| Crystal | Symmetry | Method | Result |
|---|---|---|---|
| C4H6ClLiN2 | Pca21, orthorhombic | r2SCAN+rVV10 | number of 3p electrons per chlorine atom in filled states 5.8; VBM-referenced center of mass of the occupied Cl 3p partial DOS -0.64 eV |
| LiMgMoF6 (lithium magnesium molybdenum fluoride) | P-31c, trigonal | r2SCAN+U | number of 4d electrons per molybdenum atom in filled states 3.8; VBM-referenced center of mass of the occupied Mo 4d partial DOS -2.27 eV; number of 2p electrons per fluorine atom in filled states 5.7; VBM-referenced center of mass of the occupied F 2p partial DOS -4.22 eV |
| Ta4NiRh intermetallic | I422, tetragonal | r2SCAN | number of 5d electrons per tantalum atom in filled states 4.0; band center ε_5d − E_F of occupied Ta states -2.26 eV; number of 3d electrons per nickel atom in filled states 8.7; band center ε_3d − E_F of occupied Ni states -2.67 eV; number of 4d electrons per rhodium atom in filled states 8.1; band center ε_4d − E_F of occupied Rh states -3.98 eV |
| Ag3Au intermetallic | Pmmm, orthorhombic | r2SCAN | number of 4d electrons per silver atom in filled states 9.9; band center ε_4d − E_F of occupied Ag states -4.74 eV; number of 5d electrons per gold atom in filled states 9.8; band center ε_5d − E_F of occupied Au states -4.35 eV |